ScOs3Be2Al6 [P6/mmm] was studied in r2SCAN meta-GGA, where its net moment equals 0.00 μB per atom.